## clean Mo(110) surface, surface Mo atom (bonded to 10 Mo, and to Cl of the adsorbate; 0.1 Å above the adsorbate-free surface's top heavy atom; one of 4 alike) beside intact adsorbed TaCl5, adsorbed at an areal density of 0.89/nm²
r2SCAN on r2SCAN+rVV10 geometries results
remark: at best metastable, as a reacted form is lower
ground-state Bader charge of Mo: 0.06 e
Mo Bader charge (core-hole state, incl. hole charge): -0.35 e
range (max − min) of Mo 3d5/2 shifts over like atoms in the initial-state approximation: 0.16 eV